DFT results

According to transition-state theory on HSE06-D3(BJ)//r2SCAN+rVV10, trichloro(cyclopentadienyl)hafnium adsorbed on OH/NH-covered β-Si3N4(0001), with 6.0 OH nm⁻² and 6.0 NH nm⁻² (A = 1.50 nm² per cell) (remark: not checked against measurements; includes a surface proton's move; the slab has a lower form) has a Arrhenius activation energy of molecular desorption (250 °C) of 1.22 eV, a log10 of the rate constant of molecular desorption in s⁻¹ (150 °C) of 4.3, a log10 of the rate constant of molecular desorption in s⁻¹ (250 °C) of 7.1, a log10 of the rate constant of molecular desorption in s⁻¹ (350 °C) of 8.9 and a log10 of the rate constant of molecular desorption in s⁻¹ (450 °C) of 10.3.
According to transition-state theory on r2SCAN+rVV10, methoxo(methyl)bis(methylcyclopentadienyl)hafnium adsorbed on a full inhibitor layer of ethanol (bound by EtOH → C2H5O* + ½ H2; 6.7 per nm²), less one molecule per cell, on clean W(110) (A = 1.48 nm² per cell) (remark: not checked against measurements; the reference layer relaxed to a lower form; with estimated vibrations) has a Arrhenius activation energy of molecular desorption (250 °C) of 0.61 eV, a log10 of the prefactor of molecular desorption in s⁻¹ (250 °C) of 18.8, a log10 of the rate constant of molecular desorption in s⁻¹ (150 °C) of 11.5 and a log10 of the rate constant of molecular desorption in s⁻¹ (250 °C) of 12.9.
According to transition-state theory on optB88-vdW//r2SCAN+rVV10, MoCl5 adsorbed on a full inhibitor layer of ethanol (bound by EtOH → C2H5O* + ½ H2; 5.9 per nm²) on clean Mo(110) (A = 1.54 nm² per cell) (remark: not checked against measurements; the adsorbed precursor is ionized, so this holds only at about one per cell; with estimated vibrations) has a Arrhenius activation energy of molecular desorption (400 °C) of 2.25 eV, a log10 of the rate constant of molecular desorption in s⁻¹ (250 °C) of -4.9, a log10 of the rate constant of molecular desorption in s⁻¹ (400 °C) of 0.0 and a log10 of the rate constant of molecular desorption in s⁻¹ (550 °C) of 3.0.
At the transition-state theory on rev-vdW-DF2//r2SCAN+rVV10 level, HfCl4 adsorbed on a full inhibitor layer of 1,3-dimethylimidazol-2-ylidene (bound by IMe + H* → C5H9N2*; 0.7 per nm²) on a-SiO2 (4.1 OH/nm²) (A = 1.45 nm² per cell) (remark: not checked against measurements; one patch of a glass that a learned potential made; the slab has a lower form; with estimated vibrations) shows a Arrhenius activation energy of molecular desorption (250 °C) of 1.98 eV, a log10 of the rate constant of molecular desorption in s⁻¹ (150 °C) of -5.6, a log10 of the rate constant of molecular desorption in s⁻¹ (250 °C) of -1.1 and a log10 of the rate constant of molecular desorption in s⁻¹ (350 °C) of 2.0.
According to transition-state theory on r2SCAN+rVV10, MoO2Cl2 adsorbed on a full inhibitor layer of dichlorodimethylsilane (bound by SiMe2Cl2 + H* → SiC2H6Cl* + HCl; 3.6 per nm²), less one molecule per cell, on amorphous Al2O3 with 7.2 OH per nm² (1.11 nm² cell) (remark: not checked against measurements; one patch of a glass that a learned potential made; the slab has a lower form; with estimated vibrations) has a Arrhenius activation energy of molecular desorption (400 °C) of 0.51 eV, a log10 of the prefactor of molecular desorption in s⁻¹ (400 °C) of 16.4, a log10 of the rate constant of molecular desorption in s⁻¹ (250 °C) of 11.5 and a log10 of the rate constant of molecular desorption in s⁻¹ (400 °C) of 12.6.
At the transition-state theory on r2SCAN+rVV10 level, MoCl5 adsorbed on a full inhibitor layer of (dimethylamino)trimethylsilane (bound by SiMe3(NMe2) + H* → SiC3H9* + C2H7N; 2.7 per nm²), less one molecule per cell, on amorphous WO3 with 4.1 OH per nm² (a model of tungsten's native oxide) (1.46 nm² cell) (remark: not checked against measurements; one patch of a glass that a learned potential made; with estimated vibrations) shows a Arrhenius activation energy of molecular desorption (400 °C) of 0.79 eV, a log10 of the prefactor of molecular desorption in s⁻¹ (400 °C) of 17.3, a log10 of the rate constant of molecular desorption in s⁻¹ (250 °C) of 9.7, a log10 of the rate constant of molecular desorption in s⁻¹ (400 °C) of 11.4 and a log10 of the rate constant of molecular desorption in s⁻¹ (550 °C) of 12.4.
According to transition-state theory on rev-vdW-DF2//r2SCAN+rVV10, butylphosphonic acid adsorbed on Cu2O(100) with 5.6×10¹⁴ cm⁻² bridging OH (copper native oxide model) (A = 1.43 nm² per cell) (remark: not checked against measurements) has a Arrhenius activation energy of molecular desorption (250 °C) of 1.32 eV, a log10 of the rate constant of molecular desorption in s⁻¹ (150 °C) of 5.0, a log10 of the rate constant of molecular desorption in s⁻¹ (250 °C) of 8.0, a log10 of the rate constant of molecular desorption in s⁻¹ (350 °C) of 10.0 and a log10 of the rate constant of molecular desorption in s⁻¹ (450 °C) of 11.5.
At the transition-state theory on rev-vdW-DF2//r2SCAN+rVV10 level, bis(ethylcyclopentadienyl)ruthenium adsorbed on a full inhibitor layer of 1,2-ethanedithiol (bound by ethanedithiol → C2H5S2* + ½ H2; 3.2 per nm²), less one molecule per cell, on clean Ru(0001) (A = 1.57 nm² per cell) (remark: not checked against measurements; with estimated vibrations) shows a Arrhenius activation energy of molecular desorption (250 °C) of 0.96 eV, a log10 of the rate constant of molecular desorption in s⁻¹ (150 °C) of 6.8, a log10 of the rate constant of molecular desorption in s⁻¹ (250 °C) of 9.0 and a log10 of the rate constant of molecular desorption in s⁻¹ (350 °C) of 10.5.
At the transition-state theory on r2SCAN+rVV10 level, tricarbonyl(trimethylenemethane)ruthenium adsorbed on a full inhibitor layer of acetylacetone (enol) (bound by Hacac + OH* → C5H7O2* + H2O; 3.0 per nm²), less one molecule per cell, on hydroxylated m-ZrO2(-111) with 4.5 bridging OH/nm² (A = 1.33 nm² per cell) (remark: not checked against measurements; the reference layer relaxed to a lower form; with estimated vibrations) shows a Arrhenius activation energy of molecular desorption (250 °C) of 0.49 eV, a log10 of the prefactor of molecular desorption in s⁻¹ (250 °C) of 17.6, a log10 of the rate constant of molecular desorption in s⁻¹ (150 °C) of 11.7 and a log10 of the rate constant of molecular desorption in s⁻¹ (250 °C) of 12.8.
According to transition-state theory on r2SCAN+rVV10, methoxo(methyl)bis(methylcyclopentadienyl)hafnium adsorbed on a full inhibitor layer of (dimethylamino)trimethylsilane (bound by SiMe3(NMe2) + H* → SiC3H9* + C2H7N; 2.5 per nm²), less one molecule per cell, on amorphous HfO2 with 6.7 OH per nm² (1.19 nm² cell) (remark: not checked against measurements; one patch of a glass that a learned potential made; with estimated vibrations) has a Arrhenius activation energy of molecular desorption (250 °C) of 1.01 eV, a log10 of the prefactor of molecular desorption in s⁻¹ (250 °C) of 18.8, a log10 of the rate constant of molecular desorption in s⁻¹ (150 °C) of 6.6, a log10 of the rate constant of molecular desorption in s⁻¹ (250 °C) of 9.0 and a log10 of the rate constant of molecular desorption in s⁻¹ (350 °C) of 10.5.
According to transition-state theory on r2SCAN+rVV10, HfCl4 adsorbed on a full inhibitor layer of pyridine (bound by pyridine → C5H4N* + H*; 3.8 per nm²), less one molecule per cell, on bare C54-TiSi2(001) (1.57 nm² cell) (remark: not checked against measurements; the slab has a lower form; with estimated vibrations) has a Arrhenius activation energy of molecular desorption (250 °C) of 0.87 eV, a log10 of the prefactor of molecular desorption in s⁻¹ (250 °C) of 17.6, a log10 of the rate constant of molecular desorption in s⁻¹ (150 °C) of 7.3, a log10 of the rate constant of molecular desorption in s⁻¹ (250 °C) of 9.3 and a log10 of the rate constant of molecular desorption in s⁻¹ (350 °C) of 10.6.
According to transition-state theory on optB88-vdW//r2SCAN+rVV10, isopropoxodimethylaluminium adsorbed on a full inhibitor layer of acetylacetone (enol) (bound by Hacac → C5H7O2* + ½ H2; 2.7 per nm²), less one molecule per cell, on clean Cu(111) (A = 1.48 nm² per cell) (remark: not checked against measurements; with estimated vibrations) has a Arrhenius activation energy of molecular desorption (250 °C) of 1.83 eV, a log10 of the rate constant of molecular desorption in s⁻¹ (150 °C) of -3.0, a log10 of the rate constant of molecular desorption in s⁻¹ (250 °C) of 1.2 and a log10 of the rate constant of molecular desorption in s⁻¹ (350 °C) of 4.0.
At the transition-state theory on optB88-vdW//r2SCAN+rVV10 level, RuO4 adsorbed on a full inhibitor layer of 1,2,4-triazole (bound by triazole → C2H2N3* + ½ H2; 5.6 per nm²), less one molecule per cell, on clean TiN(100) surface (A = 1.78 nm² per cell) (remark: not checked against measurements; with estimated vibrations) shows a Arrhenius activation energy of molecular desorption (250 °C) of 4.79 eV, a log10 of the rate constant of molecular desorption in s⁻¹ (150 °C) of -39.3, a log10 of the rate constant of molecular desorption in s⁻¹ (250 °C) of -28.4 and a log10 of the rate constant of molecular desorption in s⁻¹ (350 °C) of -21.0.
At the transition-state theory on r2SCAN+rVV10 level, MoOF4 adsorbed on bare Pt(111) (1.07 nm² cell) (remark: its electronic state is in doubt) shows a Arrhenius activation energy of molecular desorption (250 °C) of 0.56 eV, a log10 of the prefactor of molecular desorption in s⁻¹ (250 °C) of 15.9, a log10 of the rate constant of molecular desorption in s⁻¹ (150 °C) of 9.2, a log10 of the rate constant of molecular desorption in s⁻¹ (250 °C) of 10.5, a log10 of the rate constant of molecular desorption in s⁻¹ (350 °C) of 11.4 and a log10 of the rate constant of molecular desorption in s⁻¹ (450 °C) of 12.0.
At the transition-state theory on rev-vdW-DF2//r2SCAN+rVV10 level, tetrakis(dimethylamido)hafnium adsorbed on a full inhibitor layer of aniline (bound by aniline + OH* → C6H6N* + H2O; 4.3 per nm²), less one molecule per cell, on a-InGaZnO4 (6.9 OH/nm²) (A = 1.16 nm² per cell) (remark: not checked against measurements; one patch of a glass that a learned potential made; the slab has a lower form; with estimated vibrations) shows a Arrhenius activation energy of molecular desorption (250 °C) of 0.69 eV, a log10 of the rate constant of molecular desorption in s⁻¹ (150 °C) of 10.8 and a log10 of the rate constant of molecular desorption in s⁻¹ (250 °C) of 12.4.
At the transition-state theory on r2SCAN+rVV10 level, RuO4 adsorbed on clean Ir(111) (A = 1.02 nm² per cell) (remark: a lower, reacted state exists) shows a Arrhenius activation energy of molecular desorption (250 °C) of 3.32 eV, a log10 of the prefactor of molecular desorption in s⁻¹ (250 °C) of 17.5, a log10 of the rate constant of molecular desorption in s⁻¹ (150 °C) of -22.1, a log10 of the rate constant of molecular desorption in s⁻¹ (250 °C) of -14.5, a log10 of the rate constant of molecular desorption in s⁻¹ (350 °C) of -9.4 and a log10 of the rate constant of molecular desorption in s⁻¹ (450 °C) of -5.7.
At the transition-state theory on HSE06-D3(BJ)//r2SCAN+rVV10 level, acetic acid adsorbed on amorphous MoO3 with 4.1 OH per nm² (a model of molybdenum's native oxide) (1.46 nm² cell) (remark: not checked against measurements; one patch of a glass that a learned potential made) shows a Arrhenius activation energy of molecular desorption (250 °C) of 0.83 eV, a log10 of the rate constant of molecular desorption in s⁻¹ (150 °C) of 7.6, a log10 of the rate constant of molecular desorption in s⁻¹ (250 °C) of 9.6, a log10 of the rate constant of molecular desorption in s⁻¹ (350 °C) of 10.8 and a log10 of the rate constant of molecular desorption in s⁻¹ (450 °C) of 11.7.